DFT results

Formula	Space group	System	Functional	Remark	Result
zirconium monogermanide	P6_3/mmc, no. 194	-	WC	-	density of states within about 0.2 eV of the Fermi level 0.385 states/eV per atom; mean Fermi velocity 4.512 10⁵ m/s
Ta5V2 intermetallic	R-3m, no. 166	-	rSCAN	-	density of states within about 0.2 eV of the Fermi level 1.412 states/eV per atom
MoZrS2Te2	P-6m2, no. 187	-	DFT (LDA)	-	density of states within about 0.2 eV of the Fermi level 0.606 states/eV per atom
Cu2NiSn intermetallic	P4/mmm, no. 123	-4.5% uniaxial strain along [110]	DFT-PBEsol	-	density of states within about 0.2 eV of the Fermi level 0.410 states/eV per atom; mean Fermi velocity 7.402 10⁵ m/s; energy relative to the unstrained cell 18.31 meV/atom; uniaxial stress, positive in tension -11.11 GPa
RuNiCo4 intermetallic	C2/m, no. 12	-	DFT-PBEsol	-	density of states within about 0.2 eV of the Fermi level 1.569 states/eV per atom; spin polarisation near the Fermi level -47.24 %; largest spin moment on one atom 1.826 μB
Nb3MoRu2	P4/mmm	+0.75% uniaxial strain along [001]	DFT-r2SCAN	doubtful: the k-mesh, or the interpolation on it, may be too coarse	density of states within about 0.2 eV of the Fermi level 0.714 states/eV per atom
Ge3C2	I-4m2, no. 119	at 6 GPa	GFN1-xTB (tight binding)	-	density of states within about 0.2 eV of the Fermi level 0.295 states/eV per atom
Hf2Ti2In	Pmmm	-1% biaxial strain in the (001) plane	DFT-r2SCAN	-	density of states within about 0.2 eV of the Fermi level 1.065 states/eV per atom; mean in-plane stress, positive in tension -1.745 GPa
hafnium copper telluride Hf6CuTe2	P-62m, no. 189	-	DFT-HSE06	-	density of states within about 0.2 eV of the Fermi level 0.322 states/eV per atom
NaCu3S2	R-3m	-	DFT-PBEsol	-	density of states within about 0.2 eV of the Fermi level 0.098 states/eV per atom
Pt2Cu3Ag2	R3m	-	vdW-DF2	-	density of states within about 0.2 eV of the Fermi level 0.341 states/eV per atom
hafnium niobium antimonide Hf2NbSb	P4/mmm, no. 123	-	DFT-HSE06	-	density of states within about 0.2 eV of the Fermi level 0.438 states/eV per atom; mean Fermi velocity 5.940 10⁵ m/s
Al2Co2Ir2CuHf	P-4m2, no. 115	+3% biaxial strain in the (001) plane	DFT (LDA)	-	density of states within about 0.2 eV of the Fermi level 0.440 states/eV per atom
dihafnium nitride	I4_1/amd, no. 141	+2.4% uniaxial strain along [110], other dimensions held	DFT-r2SCAN	-	density of states within about 0.2 eV of the Fermi level 0.426 states/eV per atom; energy relative to the unstrained cell 8.555 meV/atom; uniaxial stress, positive in tension 7.369 GPa
zirconium iron silicide Zr2FeSi2	C2/m, no. 12	-0.5% uniaxial strain along [001]	MS0	-	density of states within about 0.2 eV of the Fermi level 0.445 states/eV per atom
Ir4HgGa3 intermetallic	P4/mmm, no. 123	on the lattice of Ir4ZnGa3	DFT-HSE06	-	density of states within about 0.2 eV of the Fermi level 0.116 states/eV per atom
Ti2Cu3Ag3 intermetallic	Pmm2, no. 25	-	DFT-r2SCAN	-	density of states within about 0.2 eV of the Fermi level 0.680 states/eV per atom
titanium tantalum aluminum carbide Ti3TaAl2C2	P3m1, no. 156	-	DFT-r2SCAN	-	density of states within about 0.2 eV of the Fermi level 0.344 states/eV per atom
tungsten rhenium sulfide WRe2S6	P-6m2, no. 187	-	DFT (LDA)	-	density of states within about 0.2 eV of the Fermi level 0.603 states/eV per atom
MoCuAl2	P4/mmm	+2.4% biaxial strain in the (100) plane	WC	-	density of states within about 0.2 eV of the Fermi level 0.641 states/eV per atom; mean Fermi velocity 3.478 10⁵ m/s
Fe2Pt3Ni2 intermetallic	Cm, no. 8	-	DFT-PBEsol	-	density of states within about 0.2 eV of the Fermi level 1.064 states/eV per atom; spin polarisation near the Fermi level -44.69 %; largest spin moment on one atom 2.869 μB
NaCl-type yttrium monoselenide	-	-0.8% uniaxial strain along [001]	PBEsol+SOC	-	density of states within about 0.2 eV of the Fermi level 0.511 states/eV per atom; mean Fermi velocity 8.179 10⁵ m/s
monoclinic Co2NiSe4	-	-	DFT (LDA)	-	density of states within about 0.2 eV of the Fermi level 0.662 states/eV per atom
RhCo2Ir2Al5 intermetallic	P4/mmm, no. 123	-	DFT-PBEsol	-	density of states within about 0.2 eV of the Fermi level 0.256 states/eV per atom; spin polarisation near the Fermi level 9.81 %; shear modulus (Hill average) 125.6 GPa; Young's modulus (Hill average) 315.9 GPa; elastic constant C11 359.7 GPa; elastic constant C12 144.8 GPa